First-principles data

Task: estimate the r2SCAN result for Ba2P2O7 (space group Pnma) (at 300 K).
Answer: median phonon MFP for thermal transport 17 nm, median heat-carrier speed 2.3 km s⁻¹ and median phonon lifetime (heat-carrying modes) 6.3 ps

Task: estimate the r2SCAN+U result for Pt2PdFeO6 (space group Cmmm) (T/K = 300).
Answer: median phonon MFP for thermal transport 120 nm, median heat-carrier speed 3.1 km s⁻¹ and median phonon lifetime (heat-carrying modes) 31 ps

Q: What does r2SCAN give for ZnCu2GeSe2S2 (space group Fmm2) (T/K = 300)?
A: The median phonon MFP for thermal transport is 150 nm, the median heat-carrier speed is 2.5 km s⁻¹ and the median phonon lifetime (heat-carrying modes) is 50 ps.

Q: What does r2SCAN give for Al5P3Se3 (space group Pmm2) (at 300 K)?
A: The median phonon MFP for thermal transport is 80 nm, the median heat-carrier speed is 2.6 km s⁻¹ and the median phonon lifetime (heat-carrying modes) is 31 ps.